Calculated properties

## Ca4ZrPd5 (P4/mmm), (110) surface, 9.7 Å film
hybrid DFT (HSE06) results
computed band gap: 0.00 eV

## orthorhombic La₃Rh₂In₂Ga (Amm2)
DFT-PBEsol results
average distance d_avg from Ga to the 10 nearest atoms: 3.124 angstrom

## trigonal YGa₃Al₂(112̄0) slab (P3̄m1), thickness t = 4.5 Å
DFT-PBEsol results
work function Φ: 4.14 eV

## In3AlP3As (Cm)
HSE12 results
computed largest gap near E_F: 1.949 eV
computed energy separation between the highest filled and lowest empty states: 1.949 eV

## tetragonal Y₂ScGa₉ (P4/mmm), neutral vacancy on the Ga sublattice (site 3 of 4), simulation box of 48 atoms
DFT (r2SCAN) results
mean outward displacement of first-shell atoms from the defect site: -0.037 angstrom
maximum host-atom displacement: 0.159 angstrom

## trigonal GeGaBiS (P3m1)
HSE06+D3 results
computed band gap: 0.35 eV

## triclinic ZnInGaSe₃Te (P1), neutral interstitial In, 35-atom simulation cell, with respect to the elemental phases
hybrid DFT (HSE06) results
remark: doubtful: it includes the strain energy of another functional's geometry
formation enthalpy: 2.52 eV

## UFe2P2 (I4/mmm), Nb substituting for U, 1 in 5
DFT (r2SCAN) results
remark: doubtful: the cells may be in different spin or electronic states, so their differences needn't come from the stated change
density of states within about 0.4 eV of the Fermi energy: 0.644 states/eV per atom
spin polarization near E_F: 15.00 %
net spin magnetization integrated over the cell: 5.208 μB
maximum site-projected spin moment: 1.773 μB